compound	space group	system	method	remark	result	measured
Ta3Ru4Zn	R-3m	on the lattice of V3Ru4Zn	PBEsol	-	density of states within about 0.2 eV of the Fermi level 0.294 states/eV per atom; shear modulus (Hill average) 163.9 GPa; Young's modulus (Hill average) 438.8 GPa; elastic constant C11 684.7 GPa; elastic constant C12 336.7 GPa; elastic constant C13 330.5 GPa	-
orthorhombic Hf2B3	Cmcm	-	r2SCAN+rVV10	-	volume 11.0 Å³/atom	-
trigonal Zn5CdS5Se	P3m1	-	HLE17	-	hole mass (harmonic mean over directions) 0.572 m_e	-
tetragonal sulphur	I4/mmm	at p = 1 GPa	HSE06+D3(BJ)	-	calculated band gap 0.00 eV	S (native sulfur, Fddd) at ambient pressure: band gap = 2.6 eV (approximate)
trigonal Zn3SiGe2C3S3	P31m	P31m site ordering, fraction of unlike pairs = 33%	PBEsol	-	formation energy -0.05 eV/atom	-
Hg3ZnS4	Amm2	on the lattice of Hg3ZnSe4	PBEsol	doubtful: a control may not isolate what it is meant to, or may not be quite as described	shear modulus (Hill average) 19.39 GPa; Young's modulus (Hill average) 48.13 GPa	-
monoclinic TiBaAs2O8	C2/m	-	PBEsol	-	median energy of the optical transitions 7.787 eV	-
orthorhombic Al4Se4TeS	Pmm2	+1.5% biaxial strain parallel to (100)	r2SCAN	-	calculated band gap 2.84 eV	-
triclinic C14H14Cl2N2OZn	P-1	at p = 1 GPa	HSE06+D3(BJ)	doubtful: the cell isn't fully relaxed	calculated smallest direct gap 2.698 eV; hole mass (harmonic mean over directions) 1.774 m_e	-
orthorhombic cadmium diphosphide	Pna21	at p = 2 GPa	r2SCAN	-	mean electron effective mass 0.49 m_e	-
orthorhombic IrSiP	Pmn21	+0.75% biaxial strain parallel to (010)	PBEsol	-	volume 15.1 Å³/atom	-
tetragonal SnMn8	I4/mmm	+2% strain applied along the [001] axis	PBEsol	-	density of states within about 0.2 eV of the Fermi level 1.176 states/eV per atom; energy relative to the unstrained cell 2.764 meV/atom; uniaxial stress, positive in tension 3.907 GPa	-